Simulation summary

the reaction CH3OH* → CH2OH* + H* on Ru(0001) precovered with 2.9 CH2CHCH2 per nm², 1.02 nm² cell | harmonic transition-state theory on rev-vdW-DF2 (remark: this method missed its lab check on clean surfaces' barriers; any barrier to entering the layer is left out) | log10 of the probability of reaction per impinging gas molecule at 300 °C, provided the layer does not block it: -5.4